compound; space group; system; theory; result
Zr3TiS8; R-3m; sheet, 3 layers; r²SCAN+rVV10; CBM depth below vacuum 5.74 eV
LiSr2RuO6; I4/m; (100) surface, 5.4 Å film; PBEsol; net magnetic moment μ 0.10 μB/atom
Ba2CaScTi2O9; P-3m1; -; PBEsol; volume per atom 12.7 Å³ per atom
La3Al2; P4/mbm, tetragonal; zirconium on the lanthanum site (6-fold site), 1-in-18 replacement; r2SCAN; substitution energy E_sub 0.70 eV
Ag3Cu2; R-3m; (10-11) surface, 12.0 Å film; r²SCAN+D4; specific surface energy 1.32 J/m²
NbSi; P2_13, cubic; neutral missing silicon atom, supercell size: 32 atoms; HSE12; density of states N(E) averaged over approximately EF ± 0.4 eV 0.350 states/eV per atom
TiSn3S2Se6; P3m1, trigonal; neutral titanium-on-tin antisite (site 2 of 3), supercell size: 36 atoms; LDA; "net spin magnetisation per cell 0.000 μ_B; largest on-site spin moment 0.000 μ_B"
ScRuNiZn; F-43m; (110) surface, 8.6 Å film; HSE06; density of states N(E) averaged over approximately EF ± 0.2 eV 0.385 states/eV per atom